{"compound": "CdZnPdK2Cl8", "space_group": "Cm", "method": "PBEsol", "remark": "doubtful: the cell and its end members may not have kept one structure", "energy of mixing from K2PdZn2Cl8 and K2PdCd2Cl8 in the C2/m structure [meV/atom]": 9.119}